Calculated properties

Compound & System & Functional & Remark & Arrhenius activation energy of the reaction from the adsorbed state (250 °C) [eV] & Log10 of the rate constant of the reaction from the adsorbed state in s⁻¹ (250 °C) & Log10 of the reverse rate constant in s⁻¹ (250 °C) & Log10 of the reaction probability per collision (250 °C) \\
\hline
amorphous SiO₂ with 4.1 OH/nm² & reaction [C4H10O3P]* + Ru(dmbd)(CO)3 → [C4H10O3P]Ru(dmbd)(CO)2* + CO (Ru(dmbd)(CO)3 = tricarbonyl(2,3-dimethylbutadiene)ruthenium) at a full inhibitor layer of butylphosphonic acid (bound by BuPO3H2 + OH* → PC4H10O3* + H2O; 3.4 per nm²), A = 1.45 nm², P = 10 Pa & transition-state theory on optB88-vdW//r²SCAN+rVV10 & not checked against measurements; an unconfirmed saddle; one patch of a glass that a learned potential made; the slab has a lower form; with estimated vibrations & 1.34 & 0.7 & 11.0 & -10.9 \\
amorphous Al₂O₃ with 7.2 OH/nm² & reaction [C8H17S]* + Mo(CO)6 → [C8H17S]Mo(CO)5* + CO at a full inhibitor layer of 1-octanethiol (bound by OctSH + OH* → C8H17S* + H2O; 4.5 per nm²), less one molecule per cell,, A = 1.11 nm², P = 10 Pa & transition-state theory on ωB97M-V//r²SCAN+rVV10 & not checked against measurements; an unconfirmed saddle; one patch of a glass that a learned potential made; the slab has a lower form; with estimated vibrations & 2.70 & -13.8 & -3.2 & -26.7 \\